DFT results

compound	system	functional	remark	result
gaseous tetrakis(dimethylamido)zirconium (Zr(NMe2)4)	Zr atom (bonded to 4 N), free molecule	RPBE ΔSCF on r2SCAN+rVV10 geometries	its lab check passed, but lacked some of these elements; less sure for a transition metal in a compound	core-level Zr 3d5/2 binding-energy shift (relative to Zr bonded to 4 Cl in gaseous ZrCl4) -3.96 eV
α-cristobalite SiO2(101) with 4.9 single silanols per nm²	Zr atom (in Cl2H2NZr; bonded to N and 2 Cl, and to 2 O of the surface) of the adsorbed product of the step O-ZrCl3* + NH3 → O-ZrCl2(NH2)* + HCl (earlier: ZrCl4 binds at O-H and loses Cl as HCl), coverage 0.61 per nm²	PBEsol ΔSCF on r2SCAN+rVV10 geometries	not checked against measurements; the product may have lower forms; less sure for a transition metal in a compound	core-level Zr 3d5/2 binding-energy shift (relative to Zr bonded to 4 Cl in gaseous ZrCl4) -1.15 eV
hydroxylated (-111) surface of monoclinic ZrO2 with 4.5 bridging OH groups per nm²	surface Zr atom (bonded to 6 O, and to C of the adsorbate; 1.6 Å below the adsorbate-free surface's top heavy atom) beside the adsorbed product of the step OH* + aniline → NHPh* + H2O, θ = 0.75 nm⁻²	HSE06 ΔSCF on r2SCAN+rVV10 geometries	its lab check passed, but had no case like this; the product may have lower forms; less sure for a transition metal in a compound	core-level Zr 3d5/2 binding-energy shift (relative to the substrate's own line) -0.36 eV
β-Si3N4 (0001) with surface densities of 6.0 nm⁻² for NH2 and 6.0 nm⁻² for NH	Zr atom (in Cl3Zr; bonded to 3 Cl, and to 4 N of the surface) of the adsorbed product of the step N-H* + ZrCl4 → N-ZrCl3* + HCl, θ = 0.67 nm⁻²	HSE06 ΔSCF on r2SCAN+rVV10 geometries	not checked against measurements; the product may have lower forms; less sure, as electrons probably drifted into a level that the hole pulls down; less sure for a transition metal in a compound	core-level Zr 3d5/2 binding-energy shift (relative to Zr bonded to 4 Cl in gaseous ZrCl4) -3.92 eV
bare α-Al2O3(0001)	Zr atom (in C6H18N3Zr; bonded to 3 N, and to 3 O of the surface) of reacted ZrCp(NMe2)3 (split into C6H18N3Zr (on Al and O) and C5H5 (on Al)), coverage 0.73 per nm²	r2SCAN ΔSCF on r2SCAN+rVV10 geometries	not checked against measurements; other products may be lower; less sure, as electrons probably drifted into a level that the hole pulls down; less sure for a transition metal in a compound	core-level Zr 3d5/2 binding-energy shift (relative to Zr bonded to 3 N and 5 C in gaseous ZrCp(NMe2)3) 1.31 eV; final-state (screening) part of the Zr 3d5/2 shift (relative to Zr bonded to 3 N and 5 C in gaseous ZrCp(NMe2)3) -0.62 eV
OH- and H-passivated Si(100)-2×1 (one of each per dimer, OH lining one side of the row and H the other)	Zr atom (bonded to 4 Cl, and to 2 O of the surface) of intact adsorbed ZrCl4, θ = 0.85 nm⁻²	HSE06 ΔSCF on r2SCAN+rVV10 geometries	not checked against measurements; less sure, as electrons probably drifted into a level that the hole pulls down; less sure for a transition metal in a compound	core-level Zr 3d5/2 binding-energy shift (relative to Zr bonded to 4 Cl in gaseous ZrCl4) -2.63 eV
gaseous dichlorobis(cyclopentadienyl)zirconium (ZrCp2Cl2)	Zr atom (bonded to 2 Cl and 10 C), free molecule	HSE06 ΔSCF on r2SCAN+rVV10 geometries	its lab check passed, but lacked some of these elements; less sure for a transition metal in a compound	core-level Zr 3d5/2 binding-energy shift (relative to Zr bonded to 4 Cl in gaseous ZrCl4) -2.37 eV
clean Ru(0001)	Zr atom (bonded to 4 N, and to Ru of the surface) of intact adsorbed Zr(NMe2)4, θ = 0.99 nm⁻²	r2SCAN ΔSCF on r2SCAN+rVV10 geometries	not checked against measurements; less sure for a transition metal in a compound	core-level Zr 3d5/2 binding-energy shift (relative to Zr bonded to 4 N in gaseous Zr(NMe2)4, after adding the adsorbate-free surface's work function) -0.26 eV; initial-state part of the Zr 3d5/2 shift (relative to Zr bonded to 4 N in gaseous Zr(NMe2)4, after adding the adsorbate-free surface's work function) 2.15 eV; final-state (screening) part of the Zr 3d5/2 shift (relative to Zr bonded to 4 N in gaseous Zr(NMe2)4, after adding the adsorbate-free surface's work function) -2.41 eV